DFT results

[r2SCAN] Ca4GeN4 (P-1), (001) facet, terminated by Ca over CaN: outer atoms move out from slab middle (Ca) = -0.01 Å
[r2SCAN] LaScGe (I4/mmm), La–Sc antisite pair, charge: 0: energy to exchange two nearby atoms = 1.65 eV
[HSE06] BZT (Ba3ZnTa2O9), (10-10) facet, terminated by half a plane of BaZnO over 2 O, from the bulk band edges: electron affinity = 0.99 eV
[HSE06] α-SrCr2O4, (011) facet, terminated by half a plane of O over Sr, from the bulk band edges: ionization potential = 5.54 eV
[r2SCAN] La2Ti2O7 (Cmc21), (110) surface, ending in O over Ti and O: outer atoms move out from slab middle (O) = 0.09 Å
[r2SCAN+rVV10] BaPt2P (I41/amd), (116) facet, terminated by half a plane of Pt over BaPtP: surface energy = 0.97 J/m2
[r2SCAN with HSE06 band edges] CuNbO3 (P21/c), nitrogen-for-oxygen substitution, site 4e at 0.05 0.06 0.81: transition level above valence band (+1/0) = 0.80 eV, transition level below conduction band (+1/0) = 1.02 eV, transition level above valence band (0/-1) = 1.12 eV, transition level below conduction band (0/-1) = 0.70 eV
[r2SCAN+U] AlVF6 (R-3): magnetic moment = 0.25 μB/atom